Calculated properties

L12 AuCu3 (311) surface (Pm-3m, No. 221), 5.6 Å thick film | DFT-HSE06 (remark: doubtful: it includes the strain energy of another functional's geometry) | surface energy: 1.41 J/m2
Hf2MnPd9 (P4/mmm, No. 123) | DFT-HSE06 | density of states within about 0.4 eV of the Fermi level: 0.258 states/eV per atom | spin polarisation near the Fermi level: -2.60 % | largest spin moment on one atom: 4.533 μB
Gd2S3-type scandium sesquioxide (100) surface (Pnma, No. 62), 5.6 Å thick film | r2SCAN+rVV10 | ionization energy: 7.09 eV
HfPtGe (P-62m, No. 189) | DFT (LDA) | density of states within about 0.4 eV of the Fermi level: 0.408 states/eV per atom
SrSbO2Cl (100) surface (Cmcm, No. 63), 8.5 Å thick film | HSE12 | computed band gap: 3.12 eV
CoCuInBi (010) surface (Pmc21, No. 26), 11.0 Å thick film | DFT-HSE06 | work function: 4.30 eV
pyrite-type GeN2 (Pa-3, No. 205), As(Ge) center, 1 in every 8 substituted | DFT-r2SCAN | lattice constant a: 4.720 Å | mean distance from the doped site to its 6 nearest neighbours: 2.091 Å | change in volume per atom: 2.415 %
GeGa2O4 (Ama2, No. 40), H(O) center (site 1 of 3), 1 in every 24 substituted | DFT-HSE06 | computed widest gap near the Fermi level: 2.328 eV | computed gap between filled and empty levels: 1.247 eV | net spin moment of the cell: 1 μB | largest spin moment on one atom: 0.083 μB